Q: What does r²SCAN give for Zr2WVC4 (R3m, rhombohedral)?
A: The density of states N(E) averaged over approximately EF ± 0.2 eV is 0.358 states/eV per atom.

Task: estimate the r2SCAN+D3(BJ) result for MgZr2Au3 (P4/mmm).
Answer: density of states N(E) averaged over approximately EF ± 0.2 eV 0.732 states/eV per atom

Q: What does r²SCAN give for a (100) slab of Ru3CoAl4 (t_film ≈ 8 Å, surface ∥ parent {110}_cubic, outermost Al → Ni)?
A: The density of states N(E) averaged over approximately EF ± 0.2 eV is 0.818 states/eV per atom, the DOS spin polarization near EF is -39.13 % and the highest spin magnetic moment among all atomic sites is 2.019 μB.

Q: What does PBEsol give for YbZnSn (P63mc, hexagonal) (remark: doubtful)?
A: The density of states N(E) averaged over approximately EF ± 0.2 eV is 2.060 states/eV per atom.

Task: estimate the HSE06 result for Mn2Zn5 (100) (C2/c, monoclinic) (11.7 Å slab) (remark: not the ground state).
Answer: density of states N(E) averaged over approximately EF ± 0.2 eV 0.341 states/eV per atom, DOS spin polarization near EF -29.04 % and highest spin magnetic moment among all atomic sites 4.222 μB

Task: estimate the HISS result for Ti3Cu4Si2 (10-10) (P-62m, hexagonal) (15.7 Å slab).
Answer: density of states N(E) averaged over approximately EF ± 0.2 eV 0.340 states/eV per atom

Q: What does HSE06 give for the (100) surface of HfNiGe (Pnma) (9.7 Å film)?
A: The density of states N(E) averaged over approximately EF ± 0.2 eV is 0.315 states/eV per atom.

Q: What does PBEsol give for the (010) surface of La2In (Pnma) (8.3 Å film)?
A: The density of states N(E) averaged over approximately EF ± 0.2 eV is 1.443 states/eV per atom.